gas-phase electron-impact dissociative ionization e + SiClBr2I → SiBr2I⁺ + Cl + 2e by r2SCAN-D4//ωB97X-D3(BJ) (remark: not checked against measurements) → thermochemical reaction threshold ΔE(0 K) 11.84 eV
process e⁻ + Ir(PF3)4 → Ir(PF3)3 + PF3⁻ (dissociative attachment, gas phase) by B2GP-PLYP-D3(BJ)//ωB97X-D3(BJ) (remark: not checked against measurements) → thermochemical reaction threshold ΔE(0 K) 2.23 eV
gas-phase reaction e + Ir(CO) → CO⁺ + Ir + 2e by CCSD(T)//ωB97X-D3(BJ) (remark: not checked against measurements) → thermochemical reaction threshold ΔE(0 K) 16.70 eV
gas-phase reaction e + FeH(CO) → Fe(CO) + H⁺ + 2e by r2SCAN-D4//ωB97X-D3(BJ) (remark: not checked against measurements; a ground state's spin is unsure) → thermochemical reaction threshold ΔE(0 K) 16.72 eV